With r²SCAN, we obtain for Nb<sub>5</sub>Al<sub>3</sub>B [No. 193] a real part of the dielectric function at 633 nm of -0.58 and an ε″(633 nm) of 28.
With r²SCAN+rVV10, we obtain for RbCu<sub>2</sub>ThCl<sub>8</sub> [No. 2] an electron density-of-states effective mass of 9.8 m₀, an effective DOS N<sub>c</sub> (T = 300 K) of 7.7e+20 cm⁻³, a spacing of the two lowest conduction bands in the spin channel of the CBM of 2.76 eV, a hole mass of 13 m₀, a hole DOS mass m<sub>dh</sub> of 11 m₀ and an effective density of states in the valence band at room temperature of 8.8e+20 cm⁻³.
With r²SCAN, we obtain for ScHf<sub>2</sub>Zr [No. 160] a magnitude of the Zr quadrupole coupling constant of 13.1 MHz and a highest nuclear quadrupole resonance frequency of zirconium of 3.92 MHz.
With r²SCAN, we obtain for K2Tl3NpS6 [C2/m] a band gap E<sub>g</sub> neglecting spin-orbit coupling (r2SCAN) of 0.72 eV.
With r²SCAN shifted to the HSE06 gap, we obtain for LaSbS3 [Pnma] a long-wavelength index of refraction of 3.15, a high-frequency relative permittivity of 9.94, a refractive index at 589 nm of 3.76, a birefringence in the long-wavelength limit of 0.274, an optical birefringence at 589 nm of 0.317 and a lowest photon energy with direct absorption coefficient α<sub>dir</sub> ≥ 1 μm⁻¹ of 1.82 eV.
With r²SCAN+rVV10, we obtain for C<sub>11</sub>H<sub>10</sub>O<sub>3</sub>N<sub>2</sub>S [No. 8] a mass per unit volume of 1.62 g cm⁻³.
Calculations on K3Ho2ScO6 [C2/m] with r²SCAN yield a hole effective mass along the a axis of 1.5 m₀, a b-axis hole effective mass of 1.6 m₀ and a m<sub>h</sub>* (⊥ ab plane) of 7.7 m₀.
With r²SCAN+rVV10, we obtain for Ba<sub>2</sub>USbSe<sub>6</sub> [No. 14] an E<sub>form</sub> of -1.53 eV atom⁻¹.
With r²SCAN+rVV10, we obtain for Li<sub>2</sub>H<sub>4</sub>TeO<sub>6</sub> [No. 15] a computed minimum direct band gap with spin-orbit coupling of 3.94 eV.
Calculations on CdBeO<sub>2</sub> [No. 33] with r²SCAN yield an average volume per atom of 10.5 Å³/atom.
With r²SCAN, we obtain for PbPu(AsO<sub>4</sub>)<sub>2</sub> [No. 12] a computed lowest direct bandgap of 1.38 eV and a computed energy gap including spin-orbit interaction of 1.10 eV.
Calculations on BaMgWF<sub>7</sub> [No. 14] with r²SCAN+U yield a magnitude of the Mg quadrupole coupling constant of 5.05 MHz, a highest nuclear quadrupole resonance frequency of magnesium of 1.48 MHz, a zz component of the W electric-field-gradient tensor in its principal axis system of 4.89 ×10²¹ V/m² and an asymmetry parameter of the electric field gradient at W of 0.76.
With r²SCAN, we obtain for Mg<sub>2</sub>In<sub>5</sub>Bi [No. 55] a minimum Mg–Bi interatomic distance of 3.19 Å, a NN In–In separation of 3.21 Å and a minimum Mg–In interatomic distance of 3.21 Å.
With r²SCAN, we obtain for Zr<sub>2</sub>Ti [No. 63] a color coordinate L* of 82, a redness (a*) of 0.00, a CIE 1976 b* coordinate of 0.00 and a C* value in CIELAB color space of 0.00.
With HSE, we obtain for Mn<sub>3</sub>N<sub>4</sub> [No. 62] a computed energy gap of 0.00 eV.
With r²SCAN, we obtain for MnFe<sub>3</sub> [No. 139] an E<sub>form</sub> of 0.11 eV atom⁻¹.
With r²SCAN, we obtain for TaSiAs [No. 129] a mean net atomic charge of Ta from Bader analysis of 1.27 e, a mean net atomic charge of Si from Bader analysis of -0.43 e and a mean net atomic charge of As from Bader analysis of -0.84 e.
Calculations on K<sub>4</sub>CdNp<sub>3</sub>O<sub>12</sub> [No. 229] with r²SCAN yield a computed energy gap including spin-orbit interaction of 1.20 eV.
With r²SCAN, we obtain for YScZn [No. 107] a σ<sub>abs</sub>/V for a small spherical nanoparticle in water at λ = 400–700 nm of 20 μm²/μm³ and a σ<sub>abs</sub>/V for a small spherical nanoparticle in water at λ = 700–1350 nm of 6.4 μm²/μm³.
Calculations on Ba2AgRhO6 [I4/m] with r²SCAN yield a computed energy gap of 0.00 eV.
Calculations on Cu<sub>3</sub>MnO<sub>6</sub> [No. 65] with r²SCAN+U yield a modulus of elasticity in shear of 63.6 GPa, a Young's modulus of elasticity of 171 GPa, a Poisson coefficient of 0.35, a mass per unit volume of 5.74 g cm⁻³, a hydrostatic bulk modulus of 181 GPa and a universal anisotropy index A^U of 1.0.
Calculations on K<sub>6</sub>SnF<sub>12</sub> [No. 148] with r²SCAN yield an average Bader volume of K of 19.6 Å³, an average Bader volume of Sn of 9.4 Å³ and an average Bader volume of F of 17.7 Å³.
With r²SCAN, we obtain for Ba<sub>2</sub>Au<sub>4</sub>Zn<sub>3</sub>In [No. 115] a zz component of the Ba electric-field-gradient tensor in its principal axis system of -1.98 ×10²¹ V/m², an asymmetry parameter of the electric field gradient at Ba of 0.33, a magnitude of the Ba quadrupole coupling constant of 11.3 MHz, a highest nuclear quadrupole resonance frequency of barium of 5.74 MHz, a zz component of the In electric-field-gradient tensor in its principal axis system of -1.78 ×10²¹ V/m² and an asymmetry parameter of the electric field gradient at In of 0.00.
Calculations on Mg<sub>6</sub>Ga<sub>5</sub>Bi [No. 65] with r²SCAN yield an average Bader volume of Mg of 7.1 Å³, an average Bader volume of Ga of 31.0 Å³ and an average Bader volume of Bi of 41.3 Å³.